| Compound | Symmetry | System | Method | Remark | Result |
|---|---|---|---|---|---|
| beta-Ga₂O₃ | C2/m, no. 12 | complex of carbon replacing oxygen and nitrogen replacing oxygen, charge -1, at a 3-fold site of O, C1 but nearly Cs symmetry, local vibrational mode: the 2nd highest of 2, shared by the defect's C and N | RPBE at r²SCAN's lattice | its lab check passed, but had no case like this; may lie within the host's longitudinal optical band | harmonic wavenumber 840 cm-1 |
| gaseous Si(NMe2)3(OCH2CF3) | - | - | PBE0-D3(BJ) | - | dipole moment 2.64 D; HOMO energy -6.15 eV; calculated HOMO-LUMO gap 5.85 eV; zero-point energy 783.0 kJ/mol; standard entropy at 298 K 614 J/(mol K); harmonic wavenumber of the strongest infrared band 1185 cm-1 |
| In₂O₃:Zr (Ia-3, 6.25% of In sites, [Zr] = 1.9×10²¹ cm⁻³) | - | periodic array of neutral dopants, site beside 6 O, at the undoped r2SCAN lattice, site symmetry 2 | DFT (r2SCAN) | not checked against measurements; another form is close in energy, and other methods may prefer it | change from spin-orbit coupling in the Fermi level's depth in the band (undoped host with as many electrons in rigid bands) -0.002 eV |
| H-terminated Ge(100)-(2×1) (one H per dimer atom) | - | band of the torsion of CH3 bonded to N (4 modes per cell) at the reacting site after the step Ge-H* + Hf(NEtMe)4 → Ge-Hf(NEtMe)3* + HNEtMe, computational cell 1.3 nm² in area | DFT-PBEsol | the product may have lower forms | harmonic wavenumber (intensity-weighted mean) 283 cm-1 |
| clean (0001) surface of cobalt | - | reaction MoO2Cl2 → MoO2Cl* + Cl* at a full inhibitor layer of aniline (bound by aniline → C6H6N* + ½ H2; 2.0 per nm²), 1.47 nm² of surface per supercell | rev-vdW-DF2//r²SCAN+rVV10 | not checked against measurements; a higher saddle may lie on the way; from a constrained structure, not a true saddle; the inhibitors move aside, over an unknown barrier | transition-state energy (relative to the separated reactants) -2.24 eV |
| the aqueous cleavage of the Si-N bond of Si(CH3)(NH2)2-NHSiH3 (a cluster model of SiCN) by HF2⁻ | - | 3 further explicit waters, etchant at 1 mol/L, associative path | PBE0-D3(BJ)/SMD//B3LYP-D4 | this method missed its lab check; in ωB97M-V/SMD it lies below a neighboring minimum, so is no barrier from that side | Gibbs energy of the second transition state relative to the separated reactants (2 H transfers, 25 °C) 46.5 kJ/mol; Gibbs energy of the third transition state relative to the separated reactants (H transfer, 25 °C) 44.7 kJ/mol |
| SiCl(CH₃)₂* → SiClCH₃* + CH₃* on Ir(111) | - | - | rev-vdW-DF2 | not checked against measurements | reaction energy (each species adsorbed separately) -0.31 eV |
| amorphous phase of InGaZnO₄ (270 K/ps quench) | - | Ga atom (with a share of the trapped electrons; neighbours O at 1.85, 1.98, 2.02 and 2.20 Å; nearest metal In at 2.74 Å; 1.72 Å from the defect) at an O vacancy (charge 0; the missing O was bonded to 1 In, 2 Ga and 1 Zn; nearest metals In at 1.2 Å, Ga at 1.7 Å, Ga at 2.3 Å, Zn at 2.6 Å and In at 3.6 Å) | r²SCAN ΔSCF | not checked against measurements; a learned potential made the glass | core-level Ga 2p binding-energy shift (relative to its element's mean in the defect-free film) -0.34 eV |